Computed values

RhCo6 [C2/m] by r2SCAN → magnetic moment per atom 1.74 μB per atom
VCo [Pm-3m], -0.5% uniaxial strain along [110] by LAK → volume 12.7 Å³ per atom
Zn3Hg3S2Se4 [P3m1] by LDA → ΔHf -0.45 eV atom⁻¹
InAl3N2As2 [R3m] by HSE06 → density of states N(E) averaged over approximately EF ± 0.2 eV 0.043 states/eV per atom